Simulation summary

DFT-HSE06 predicts that the (10-10) surface plane of trigonal Sc3As2S (space group P-3m1) (film 16.3 angstroms in thickness) has a workfunction of 3.93 eV. DFT-PBEsol gives the (100) surface plane of tetragonal Nb3Ru4Cu (space group I4/mmm) (film 11.0 angstroms in thickness) a workfunction of 4.62 eV. HISS+SOC gives a (001) thin film of La3Ga2Ge4 (roughly 8 angstroms thick, using the ordered phase's crystallographic axes, outermost gallium atoms replaced by indium) a workfunction of 4.31 eV. DFT-PBEsol gives the (001) surface of InSn (space group Pmmn) (13.4 Å film) (remark: doubtful) a workfunction of 4.07 eV. DFT-PBEsol predicts that the (0001) surface plane of hexagonal YZr3 (space group P63/mmc) (film 10.4 angstroms in thickness) has a workfunction of 3.82 eV. HSE12s predicts that the (101) surface plane of tetragonal AgCu5Zn4 (space group P4/mmm) (film 8.6 angstroms in thickness) has a workfunction of 4.01 eV. DFT-PBEsol predicts that the (010) surface plane of monoclinic Cs2K2OsO4 (space group C2/m) (film 9.6 angstroms in thickness) has a workfunction of 2.41 eV. DFT-PBEsol predicts that the (100) surface plane of orthorhombic In2Te (space group Cmcm) (film 8.7 angstroms in thickness) (remark: doubtful) has a workfunction of 4.14 eV. DFT-PBEsol gives a substitutional Ga impurity at the Cu site in a sheet of Cu2CrSe4 (substituted fraction x = 1/8) a workfunction of 4.86 eV. rev-vdW-DF2 gives the (100) surface plane of tetragonal TaIr2Cu (space group I4/mmm) (film 4.0 angstroms in thickness) a workfunction of 5.37 eV. DFT-HSE06 gives Br substituting for F in a sheet of TiF (1 in 18) a workfunction of 3.81 eV. DFT-r2SCAN gives the (110) surface plane of tetragonal MoIr2Al (space group P4/mmm) (film 6.0 angstroms in thickness) a workfunction of 4.86 eV.